Simulation summary

Formula & Space group & Functional & Result \\
\hline
LuNi2SiH & Cmcm, #63 & r²SCAN & permittivity at 633 nm (ε1) 3.3; permittivity at 633 nm (ε2) 15 \\
K2RuBr4Cl2 & C2/m, #12 & r²SCAN+rVV10 & volume 28 Å³/atom \\